Computed values

Formula & Symmetry & System & Method & Remark & Result \\
\hline
SiO2(101) (α-cristobalite, 4.9 single silanols/nm²) & - & band of the O-H stretch of weakly hydrogen-bonded OH bonded to Si (one mode per cell) at the reacting site before the step Zn-O-H* + Hf(NMe2)4 → Zn-O-Hf(NMe2)3* + HNMe2 (earlier: ZnMe2 binds at O-H and loses Me as CH4, then H2O replaces the grafted group's Me with OH, releasing CH4), 1.6 nm² cell & PBEsol & - & average length of the bonds undergoing the stretching vibration 0.985 angstrom \\
ordered Hf0.5Zr0.5O2 & Pc, #7 & complex of a gallium-on-hafnium substitution and an aluminum-on-zirconium substitution, polar orthorhombic phase, Hf and Zr in alternate (001) planes, charge -2, atom: O with 1 Al at 1.87 Å, 1 Ga at 1.91 Å and 1 Zr at 2.20 Å, 1.9 Å from the defect & r2SCAN & - & QTAIM atomic charge of O in the ground state -1.43 e; Bader charge difference Δq of O (defective minus pristine crystal) -0.11 e \\
Os & P63/mmc, #194 & substitutional tantalum impurity & RPBE on r2SCAN geometries & not checked against measurements & dissolution energy of Ta, referenced to bulk Ta -0.69 eV \\
pre-reaction complex of the gas-phase protolysis W(OH)2F4 + H2O → W(OH)3F3 + HF & - & singlet & PW6B95-D3(BJ)//ωB97X-D3(BJ) & not checked against measurements & relative enthalpy at 298 K (vs. separated reactants) -42.4 kJ mol⁻¹ \\